Computed values

With HSE06 ΔSCF on r²SCAN geometries, we obtain for Ca on La's site next to Si on Al's site in rhombohedral LaAlO3 (R-3c) (charge 0, atom: Si with 6 O at 1.79 to 1.83 Å, part of the defect) (remark: such values missed their lab check; the frozen core may make Si's shifts 10 to 20% too large) a Si 2p BE shift referenced to the silicon-on-aluminum defect with charge +1 of -0.13 eV.
Calculations on an ordered monolayer of the sulfonic acid C12H26O3S (R-SO3H → RSO3* + H*, R = dodecyl, H* on a surface anion) on clean AlN(10-10) (packing density 4.32 molecules/nm², 2 per supercell) with rev-vdW-DF2 (remark: this kind of calculation missed its lab check; such changes were mostly too negative) yield a coating-induced vacuum level shift without band bending of -0.61 eV.
Calculations on B-O cleavage by aqueous H2PO4⁻ etchant in a B(OH)F-OSi(OH)3 cluster model of BSG (borosilicate glass) (3 additional explicit water molecules, 1 M etchant, associative mechanism) with PBE0-D3(BJ)/SMD//B3LYP-D4 (remark: this method missed its lab check; the change with temperature is unreliable) yield a per-bond log10 TST rate (rate in s⁻¹) for 1 M etchant at T = 80 °C of 6.6 and a per-bond log10 TST rate (rate in s⁻¹) for 1 M etchant at T = 160 °C of 7.5.
With HSE, we obtain for vanadium (V, which isn't a vacancy) on Ti's site in tetragonal BaTiO3 (P4mm) (remark: the perfect host is probably unstable at 0 K; a further charge may be stable; this method missed its lab check) a maximum stable charge state of 1 e and a minimum stable charge state of -2 e.
With TASK, we obtain for interstitial Si near the interface of Si4O5N2 on Si(001) (1.2 Å into the Si from interface 1, bonded to 1 N + 1 O + 1 Si at charge +2, bonded to 1 N + 3 Si at charge 0) (remark: one site in one model; a metastable level in HSE06; the same calculation in HSE06 missed its lab check) a +1/0 CTL with respect to the VBM of Si of 0.13 eV.
With GGA-PBEsol, we obtain for a Ti atom occupying a C lattice site in 3C-silicon carbide (+1 charge state, spin 1/2, Ti relaxed to an interstitial-like position next to its vacated site) (remark: from a small supercell, whose images affect the defect strongly; sensitive to a small gap between the defect's levels) a Ti self-force constant along the softest principal axis of 15.1 eV/Å², a Ti self-force constant in the principal direction of intermediate stiffness of 30.7 eV/Å² and a largest eigenvalue of the on-site force-constant matrix of Ti of 30.7 eV/Å².
Calculations on the aqueous conversion of [TiO(C3H3O4)(H2O)3]⁺ (distorted octahedral, singlet, ligand bound by 2 carboxyl O, protonated at carboxyl O) to [Ti(C3H2O4)(OH)(H2O)3]⁺ (octahedral, singlet, ligand bound by 2 carboxyl O) (balanced by liquid water; ligand, in any protonation state: malonate) with r²SCAN-D4/SMD//B3LYP-D4 with no outer waters (remark: not checked against measurements) yield a ΔG°(25 °C) of -6.4 kJ/mol.
Calculations on a dangling bond on a Si atom bound to one other Si and two O atoms in the vicinity of the SiO2 interface on (110) Si0.75Ge0.25 pseudomorphic to Si (1.4 Å into the amorphous SiO2 from interface 1, total charge 0, reaction: Si-H + HCl → Si-Cl + H2) with RPBE + transition-state theory with a kT/h prefactor (remark: one path at one site in one model; the products have a lower arrangement; not checked against measurements) yield a log10 of the backward rate constant in s⁻¹, including ZPE correction, at 125 °C of -6.3 and a log10 of the backward rate constant in s⁻¹, including ZPE correction, at 400 °C of 1.8.